DFT results

1. uncoated rutile-phase TiO₂(110), ordered monolayer of the carboxylic acid C12H24O3 (R-COOH → RCOO* + H*, R = 11-hydroxyundecyl, H* on a surface anion), grafting density 5.23 molecules/nm², 2 per simulation cell: rev-vdW-DF2 (remark: this kind of calculation missed its lab check; sensitive to the slab's thickness; such tilts were far too large; not every molecule is bonded to the surface; protons moved, so the layer isn't quite the equation's product) mean tilt of the tails from the surface normal 28 degrees
2. bare Ta(110), ordered monolayer of the carboxylic acid C12H25NO2 (R-COOH → RCOO* + ½ H2, R = 11-aminoundecyl), 3.72 molecules per nm², 2 per cell: rev-vdW-DF2 (remark: this kind of calculation missed its lab check; such tilts were far too large; a carboxylate has bent over, and binds through its carbon too) mean tilt of the tails from the surface normal 50 degrees
3. bare Ir(111) surface, ordered monolayer of the phosphonic acid C6H2F5O3P (R-PO(OH)2 → RPO3H* + ½ H2, R = pentafluorophenyl), grafting density 3.93 molecules/nm², 2 per simulation cell: rev-vdW-DF2 (remark: this kind of calculation missed its lab check; such tilts were far too large) mean tilt of the tails from the surface normal 14 degrees
4. bare tetragonal SrTiO3(001), TiO2-ended, ordered monolayer of the amine C18H39N (R-NH2 → RNH2*, R = octadecyl), grafting density 4.95 molecules/nm², 3 per simulation cell: rev-vdW-DF2 (remark: this kind of calculation missed its lab check; such tilts were far too large) mean tilt of the tails from the surface normal 31.7 degrees